Computed values

Q: What does r²SCAN+rVV10 give for the band of the symmetric N-H stretch of weakly hydrogen-bonded NH2 bonded to Si (4 modes per cell) at the reacting site before the step N-MoF5* + NH3 → N-MoF4(NH2)* + HF (earlier: MoF6 binds at N-H and loses F as HF; one surface proton had also moved) on β-Si3N4(0001) with 6.0 NH2 and 6.0 NH per nm² (1.5 nm² cell) (remark: such values missed their lab check in r2SCAN+rVV10)?
A: The harmonic wavenumber of the lowest mode in the band is 3472 cm-1, the maximum harmonic wavenumber among the band's modes is 3538 cm-1, the band position in the harmonic approximation with the electric vector perpendicular to the surface is 3495 cm-1 and the ν̃_harm for in-plane polarised light is 3522 cm-1.

Q: What does r²SCAN+rVV10 give for the band of the bend of CH bonded to two C and Hf (the 6th highest in wavenumber of 6 such; 3 modes per cell) at the reacting site after the step O-H* + O-Hf(C5H5)(NMe2)2* → (O)2Hf(C5H5)(NMe2)* + HNMe2 (earlier: HfCp(NMe2)3 binds at O-H and loses NMe2 as HNMe2) on amorphous SiO2 with a surface OH density of 4.1 nm⁻² (in-plane cell area of 1.5 nm²) (remark: such values missed their lab check in r2SCAN+rVV10; one small patch, and a learned potential made the glass; the product may have lower forms)?
A: The harmonic wavenumber of the lowest mode in the band is 815 cm-1, the maximum harmonic wavenumber among the band's modes is 842 cm-1, the band position in the harmonic approximation with the electric vector perpendicular to the surface is 828 cm-1 and the ν̃_harm for in-plane polarised light is 833 cm-1.